Computed values

1. gaseous Mo(OSi(CH3)(OSiH3)2)Cl4: ωB97X-D3(BJ) molecular dipole moment 4.29 D
2. wurtzite Al0.83Sc0.17N doped with 12.5% Y on the cation sites, stress-free, Al34Sc8Y6N48 SQS supercell, one configuration: r2SCAN+rVV10 (remark: this method missed its lab check) k_t^2 16.5 %
3. Ga3Ni5Sn2 in Cmcm, at the r2SCAN equilibrium geometry, lattice constants ordered a < c < b: DFT (r2SCAN) Sharvin conductance per unit area through the (111) plane 0.681 ×10¹⁵ S/m²
4. an O vacancy holding two H in amorphous In-Ga oxide (In:Ga = 2:1), mean over sites: hybrid DFT (HSE06) (remark: a learned potential made the glass; not checked against measurements; in r2SCAN it would probably ionise first at most sites) minimum one-step diffusion barrier for H hopping between metal neighbors in the 0 charge state 0.92 eV